DFT results

| Compound | Symmetry | System | Functional | Result |
|---|---|---|---|---|
| Ge$_{3}$Cl$_{8}$ | F-43c, no. 219 | at 4 GPa | HSE06+D3(BJ) | computed min. direct gap 5.105 eV; harmonic mean of the directional hole effective masses 3.844 mₑ |
| Zr3PtNiZnAl3 | P-6 | - | GGA-PBEsol | V/N 16.7 A^3/atom |
| AgLi$_{2}$F$_{3}$ | P-3m1, no. 164 | at 6 GPa | HSE06 hybrid DFT | lattice parameter a 2.873 Å; c-axis lattice parameter 7.942 Å; calculated density 5.227 g/cm3; mean nearest-neighbour distance 2.057 Å; shortest center-to-vertex distance in the F coordination polyhedron 1.977 Å; d$_{max}$ from F to its first coordination shell 1.998 Å |
| ZrSc$_{4}$S | C2/c, no. 15 | - | r2SCAN meta-GGA | V/N 23.1 A^3/atom |